GaCuRe2 (space group P4/mmm, tetragonal), constrained to the Re2AgGa lattice; GGA-PBEsol; electronic DOS in a window of about ±0.2 eV centered on the Fermi energy 0.653 states/eV per atom; average electron speed at the Fermi level 3.973 10⁵ m/s